[GGA-PBEsol] monoclinic Ba3 Mo1 O6 (C2/m, No. 12), Sr substitutional on Ba (6-fold site), 1 of 12 replaced: substitutional energy = -0.68 eV
[r2SCAN+rVV10] MnSe (P4/nmm), In substituting for Mn, 1 in 16 (remark: doubtful: it includes the strain energy of another functional's geometry): substitutional energy = 1.98 eV
[r2SCAN+rVV10] rhombohedral Al1 C1 Mo2 (R3m, No. 160), Ta substitutional on Mo (site 2 of 2), 1 of 14 replaced: substitutional energy = -0.75 eV
[r²SCAN] tetragonal Al4 Sc1 Ta2 (I4/mmm, No. 139), W substitutional on Sc, 1 of 4 replaced: substitutional energy = 2.82 eV
[PET-OMat-S (machine-learned potential)] rhombohedral Au1 Pd1 (R-3m, No. 166), Hg substitutional on Au, 1 of 16 replaced: substitutional energy = -0.04 eV
[r2SCAN+rVV10] chalcopyrite AgAlSe2 (I-42d), In substituting for Al, 1 in 10: substitutional energy = 0.90 eV
[MACE-MPA-0 (machine-learned potential)] orthorhombic YTiO3, Cl substitutional on O (5-fold site), 1 of 24 replaced: substitutional energy = 4.82 eV
[PET-OMat-S (machine-learned potential)] tetragonal Ir1 Nb1 (P4/mmm, No. 123), Cr substitutional on Nb, 1 of 16 replaced: substitutional energy = 0.60 eV
[r2SCAN+D3(BJ)-ATM] beta-B3Si, S substitutional on B (site 2 of 4), 1 of 48 replaced: substitutional energy = 4.45 eV
[r²SCAN] rhombohedral Ba6 Mg7 (R-3m, No. 166), Pb substitutional on Mg (3-fold site), 1 of 14 replaced: substitutional energy = -1.24 eV
[r2SCAN+rVV10] trigonal discandium carbide (P-3m1, No. 164), Pt substitutional on Sc, 1 of 18 replaced: substitutional energy = 0.51 eV
[GGA-PBEsol] L12 TaCo3 (Pm-3m), V substituting for Ta, 1 in 8: substitutional energy = 0.37 eV
[DFT-LDA] tetragonal Ga3 Pt4 Sn1 Sr2 (P-4m2, No. 115), Ge substitutional on Sn, 1 of 4 replaced (remark: doubtful: it includes the strain energy of another functional's geometry): substitutional energy = -0.18 eV
[r2SCAN+SOC] orthorhombic Pd1 Te4 (Pmna, No. 53), P substitutional on Te (4-fold site), 1 of 32 replaced (remark: doubtful: it includes the strain energy of another functional's geometry): substitutional energy = 0.52 eV
[AM05] monoclinic Cd2 Hg4 Mg1 Te7 (Cm, No. 8), Sb substitutional on Te (next to 3 Cd and 1 Hg), 1 of 21 replaced (remark: doubtful: it includes the strain energy of another functional's geometry): substitutional energy = 1.29 eV
[r²SCAN] 5H-CaAlSi, Sn substitutional on Si (site 3 of 3), 1 of 20 replaced: substitutional energy = 0.23 eV
[HSE] tetragonal In2 Y1 Zn1 (P4/mmm, No. 123), Sc substitutional on Y, 1 of 8 replaced: substitutional energy = 0.41 eV
[MACE-MPA-0 (machine-learned potential)] orthorhombic Co6 Mo1 Nb1 (Pmm2, No. 25), Fe substitutional on Mo, 1 of 4 replaced: substitutional energy = 0.61 eV
[HSE] Y4AgSeS2 (P2/m), Br substituting for S (site 2 of 2), 1 in 8: substitutional energy = 2.41 eV
[HSE] orthorhombic Ca2 Ga1 Pt4 Si3 (C222, No. 21), As substitutional on Si (5-fold site), 1 of 9 replaced (remark: doubtful: it includes the strain energy of another functional's geometry): substitutional energy = 0.14 eV
[r2SCAN+rVV10] tetragonal Fe1 Ni3 (P4/mmm, No. 123), Li substitutional on Ni (next to 12 Ni), 1 of 24 replaced (remark: doubtful: it includes the strain energy of another functional's geometry): substitutional energy = 0.19 eV
[rSCAN] tetragonal Co2 Si2 Zr1 (I4/mmm, No. 139), Sr substitutional on Zr, 1 of 5 replaced (remark: doubtful: it includes the strain energy of another functional's geometry): substitutional energy = 2.38 eV
[PET-OMat-S (machine-learned potential)] cubic Be1 Se4 Zn3 (P-43m, No. 215), As substitutional on Se, 1 of 16 replaced: substitutional energy = 1.61 eV
[HSE] MnB (I41/amd), V substituting for Mn, 1 in 16 (remark: doubtful: it includes the strain energy of another functional's geometry): substitutional energy = -1.58 eV
[AM05] cubic vanadium metal (Im-3m, No. 229), Lu on a lattice site, 1 of 32 replaced (remark: doubtful: it includes the strain energy of another functional's geometry): substitutional energy = 2.03 eV
[HSE] YScSe2 (R-3m), Te substituting for Se, 1 in 14: substitutional energy = 1.05 eV
[r²SCAN] hexagonal Al2 Pt4 Sc1 Y1 (P-6m2, No. 187), Ni substitutional on Al, 1 of 8 replaced (remark: doubtful): substitutional energy = 1.97 eV
[PET-OMat-S (machine-learned potential)] monoclinic Al8 Ca1 Sr3 (Cm, No. 8), La substitutional on Sr (next to 12 Al, 1 Ca and 3 Sr), 1 of 9 replaced: substitutional energy = -0.79 eV
[r2SCAN+rVV10] A15 Nb3Ir, Li substitutional on Nb, 1 of 24 replaced (remark: doubtful): substitutional energy = 1.64 eV
[r2SCAN+SOC] cubic Cu2 In1 (Fd-3m, No. 227), Cd substitutional on In, 1 of 8 replaced (remark: doubtful): substitutional energy = 0.23 eV
[optPBE-vdW] monoclinic As5 Ga2 In5 P2 (Cm, No. 8), S substitutional on P (next to 1 Ga and 3 In), 1 of 6 replaced (remark: doubtful: it includes the strain energy of another functional's geometry): substitutional energy = -0.34 eV
[GGA-PBEsol] tetragonal Mg2 Si1 Sn1 Sr1 (I4mm, No. 107), Sb substitutional on Sn, 1 of 5 replaced: substitutional energy = -0.23 eV